Calculated properties

## a-Si3N4 surface bearing 4.3 NH2 groups and 4.3 NH groups per nm², reaction MoOF4 → MoOF3* + F*, lateral cell area: 1.16 nm²
r²SCAN+rVV10 results
remark: one patch of a glass that a learned potential made; the slab has a lower form
d_TS(F–Si) of the bond formed in the reaction: 1.83 Å
Si–N separation at the saddle point for the bond that breaks: 2.27 Å
lower bound on the imaginary frequency of the transition state: 175 1/cm